First-principles data

We ran r²SCAN on lithium on the gallium site (site 1 of 3) in orthorhombic Sc4Ga3Ge (Pmm2, no. 25) (1 in every 12 substituted) and found that its mean density of states in a window of roughly ±0.4 eV centred on EF is 0.728 states/eV per atom.

We ran PBEsol+DMFT on a neutral Fe vacancy (4-fold site) in Fe6SiGe2 (P31m) (27-atom cell) and found that its largest screened d-shell local moment in the paramagnetic phase is 1.907 μ_B and its largest equal-time local magnetic moment of any d shell is 2.351 μ_B.

We ran WC on the (110) surface of Co3Al (Fm-3m) (7.9 Å film) (remark: doubtful: it includes the strain energy of another functional's geometry) and found that its surface formation energy is 2.3 J m⁻².

We ran vdW-DF3-opt2 on mercury on the cadmium site (site 3 of 8) in trigonal Cd4SSe3 (P3m1, no. 156) (1 in every 24 substituted) (remark: doubtful: it includes the strain energy of another functional's geometry) and found that its ΔE_sub is 0.9 eV.